DFT results

Q: What does r2SCAN give for CuAlW2O8 in P2/c?
A: The band gap pressure coefficient is -9.3 meV/GPa, the computed volume deformation potential of the band gap a_V is 1.75 eV, the computed rate of change of the minimum vertical gap with the natural logarithm of volume is 1.76 eV and the bulk modulus (K) is 188 GPa.

Q: What does r2SCAN give for Sr2ScO3F in P4/nmm?
A: The band gap pressure coefficient is 40.5 meV/GPa, the computed volume deformation potential of the band gap a_V is -4.24 eV, the computed rate of change of the minimum vertical gap with the natural logarithm of volume is -3.59 eV and the bulk modulus (K) is 105 GPa.

Q: What does r2SCAN give for Na3OCl in Pm-3m?
A: The band gap pressure coefficient is 84.3 meV/GPa, the computed volume deformation potential of the band gap a_V is -3.15 eV, the computed rate of change of the minimum vertical gap with the natural logarithm of volume is -3.15 eV and the bulk modulus (K) is 37.3 GPa.

Task: estimate the r2SCAN+rVV10 result for orthorhombic Sr(OH)2·H2O in Pmc21.
Answer: band gap pressure coefficient 57.9 meV/GPa, computed volume deformation potential of the band gap a_V -2.99 eV, computed rate of change of the minimum vertical gap with the natural logarithm of volume -3.18 eV and bulk modulus (K) 51.7 GPa

Q: What does r2SCAN+rVV10 give for rhombohedral CrSiS3 in R-3?
A: The band gap pressure coefficient is 7.4 meV/GPa, the computed volume deformation potential of the band gap a_V is -0.24 eV, the computed rate of change of the minimum vertical gap with the natural logarithm of volume is -0.11 eV, the normalized volume derivative of the magnetic moment, (V/M)(dM/dV) is 0.16 and the bulk modulus (K) is 32.0 GPa.

Task: estimate the r2SCAN result for MgSn(BO3)2 in R-3.
Answer: band gap pressure coefficient 55.3 meV/GPa, computed volume deformation potential of the band gap a_V -8.18 eV, computed rate of change of the minimum vertical gap with the natural logarithm of volume -7.53 eV and bulk modulus (K) 148 GPa

Task: estimate the r2SCAN result for orthorhombic Ce2(CN2)NCl in Cmmm.
Answer: band gap pressure coefficient -21.9 meV/GPa, computed volume deformation potential of the band gap a_V 1.69 eV, computed rate of change of the minimum vertical gap with the natural logarithm of volume 1.39 eV, normalized volume derivative of the magnetic moment, (V/M)(dM/dV) 0.15 and bulk modulus (K) 77.3 GPa

Q: What does r2SCAN give for tetragonal La8O8Te3Se in P4/mmm?
A: The band gap pressure coefficient is 27.8 meV/GPa, the computed volume deformation potential of the band gap a_V is -2.00 eV and the bulk modulus (K) is 71.8 GPa.

Task: estimate the r2SCAN result for monoclinic TlH2PO4 in P21/c.
Answer: band gap pressure coefficient 27.4 meV/GPa, computed volume deformation potential of the band gap a_V -0.74 eV, computed rate of change of the minimum vertical gap with the natural logarithm of volume -1.20 eV and bulk modulus (K) 27.1 GPa

Q: What does r2SCAN+rVV10 give for SrRe2O8 in P-3m1?
A: The band gap pressure coefficient is -70.1 meV/GPa, the computed volume deformation potential of the band gap a_V is 1.64 eV, the computed rate of change of the minimum vertical gap with the natural logarithm of volume is 1.64 eV and the bulk modulus (K) is 23.4 GPa.

Task: estimate the r2SCAN result for tetragonal LiCuO in I4/mmm.
Answer: band gap pressure coefficient -26.3 meV/GPa, computed volume deformation potential of the band gap a_V 2.04 eV and bulk modulus (K) 77.7 GPa

Task: estimate the r2SCAN result for tetragonal Cs4RhO5 in I4.
Answer: band gap pressure coefficient 17.2 meV/GPa, computed volume deformation potential of the band gap a_V -0.46 eV, computed rate of change of the minimum vertical gap with the natural logarithm of volume -0.44 eV, normalized volume derivative of the magnetic moment, (V/M)(dM/dV) 0.01 and bulk modulus (K) 26.9 GPa